compound & space group & case & functional & remark & result \\
\hline
tetragonal Zn$_{5}$Pd$_{4}$Rh & P4/mmm, tetragonal & +3% uniaxial strain along [001] & DFT-HSE06 & - & computed band gap 0.00 eV \\
tetragonal Au$_{4}$CrTa$_{7}$ & I4mm, tetragonal & - & DFT-r2SCAN & - & density of states within about 0.4 eV of the Fermi level 0.560 states/eV per atom \\
triclinic AlGa$_{3}$P$_{2}$SbAs & P1, triclinic & at 4 GPa & DFT-PBEsol & - & volume 21.6 Å³/atom \\
hexagonal Tl$_{3}$Pd$_{2}$Y & P6/mmm, hexagonal & - & DFT-PBEsol & - & bulk modulus 88 GPa \\
V3Se4Te2 & P3m1 & - & HSE06+D3(BJ) & - & density of states within about 0.2 eV of the Fermi level 0.111 states/eV per atom; spin polarisation near the Fermi level -14.00 %; largest spin moment on one atom 1.413 μB \\
cubic Al$_{6}$Mn$_{2}$YLa & Fm$\bar{3}$m, cubic & - & DFT-PBEsol & - & bulk modulus 93 GPa \\
tetragonal NiFe$_{2}$Nb$_{3}$ & I4/mmm, tetragonal & - & DFT-PBEsol & - & net magnetic moment 0.28 μB/atom \\
orthorhombic Ir$_{2}$Ta & Cmmm, orthorhombic & -3% uniaxial strain along [100] & DFT-r2SCAN & - & computed band gap 0.00 eV \\
rhombohedral CuCaBr$_{6}$ & R$\bar{3}$, rhombohedral & - & vdW-DF-C09 & - & density of states within about 0.2 eV of the Fermi level 1.191 states/eV per atom \\
orthorhombic perovskite VScO$_{3}$ & - & +0.5% uniaxial strain along [010] & DFT-PBEsol & - & volume 10.0 Å³/atom \\
cubic Co$_{3}$W & Pm$\bar{3}$n, cubic & no spin & DFT-PBEsol & - & lattice constant a 4.512 Å; density 13.04 g/cm³; mean distance to the nearest neighbour 2.323 Å \\
monoclinic Al$_{2}$In$_{2}$SeS$_{3}$ & C2/m, monoclinic & C2/m order with 40% unlike pairs & DFT-PBEsol & - & formation energy -0.73 eV/atom \\
tetragonal Fe$_{2}$Y$_{2}$O$_{5}$ & P4$_{2}$/m, tetragonal & - & DFT-PBEsol & without LO-TO splitting & highest zone-center phonon frequency 616 cm-1 \\
HgInGa4S8 & P-42m & - & LAK & - & computed band gap 0.00 eV \\
ψ-In$_{2}$Au$_{3}$ & - & +0.8% biaxial strain in the (10-10) plane & DFT-r2SCAN & - & density of states within about 0.2 eV of the Fermi level 0.263 states/eV per atom; energy relative to the unstrained cell -0.222 meV/atom; mean in-plane stress, positive in tension -0.017 GPa \\
monoclinic In$_{4}$Ag$_{5}$Ni & C2/m, monoclinic & +2.4% biaxial strain in the (001) plane & DFT-r2SCAN & - & longest distance from Ni to its first shell of neighbours 2.731 Å; strain normal to the (001) plane -2.304 % \\